* the reaction Ru(CH2CHCHCH2)* → Ru(CH2CHCHCH)* + H* on Ru(0001): rev-vdW-DF2 length of the breaking C-H bond in the transition state 1.60 Å, rigid-slab imaginary frequency at the first-order saddle point, given as a positive number 837 cm^-1, net charge on the adsorbate at the saddle point (Bader partitioning) -0.37 e, change in forward activation energy on including zero-point energy -0.16 eV
* the reaction Mo(C6H6)2* → Mo(cyclo[CCHCHCHCHCH])(C6H6)* + H* on Mo(110) precovered with 4.6 NH per nm², 1.75 nm² cell: rev-vdW-DF2 length of the breaking C-H bond in the transition state 1.65 Å, rigid-slab imaginary frequency at the first-order saddle point, given as a positive number 959 cm^-1, net charge on the adsorbate at the saddle point (Bader partitioning) -1.10 e, change in forward activation energy on including zero-point energy -0.18 eV
* reaction Rh(CH2CHCHCH2)(Cp)* → Rh(CH2CHCCH2)(Cp)* + H* on Rh(211) precovered with 11.2 H per nm², 1.78 nm² cell: rev-vdW-DF2 length of the breaking C-H bond in the transition state 1.48 Å, rigid-slab imaginary frequency at the first-order saddle point, given as a positive number 695 cm^-1, net charge on the adsorbate at the saddle point (Bader partitioning) -0.04 e, change in forward activation energy on including zero-point energy -0.15 eV
* surface reaction cyclo[CCCH₂CH₂CCHCH₂CH](ads) → cyclo[CCCH₂CH₂CCCH₂CH](ads) + H(ads) on Ir(111): rev-vdW-DF2 length of the breaking C-H bond in the transition state 1.39 Å, rigid-slab imaginary frequency at the first-order saddle point, given as a positive number 592 cm^-1, net charge on the adsorbate at the saddle point (Bader partitioning) -0.50 e, change in forward activation energy on including zero-point energy -0.12 eV
* CH₂CHCHCHCHCH* → CH₂CHCHCCHCH* + H* on Cu(111): rev-vdW-DF2 length of the breaking C-H bond in the transition state 1.78 Å, rigid-slab imaginary frequency at the first-order saddle point, given as a positive number 1051 cm^-1, net charge on the adsorbate at the saddle point (Bader partitioning) -0.89 e, change in forward activation energy on including zero-point energy -0.18 eV